| formula | space group | system | theory | lowest optical phonon at the zone centre (negative if imaginary) [cm⁻¹] |
|---|---|---|---|---|
| Sr2Ir | C2/m | - | PET-OMAD-S (machine-learned potential) | 54.81 |
| C<sub>18</sub>H<sub>10</sub>Cl<sub>2</sub>N<sub>2</sub>O<sub>4</sub> | #14 | at 2 GPa | rVV10 | 46.53 |
| KLaHf2O6 | Amm2 | - | PET-OMat-S (machine-learned potential) | -26.16 |
| RaPdCl<sub>6</sub> | #166 | - | BEEF-vdW | -34.81 |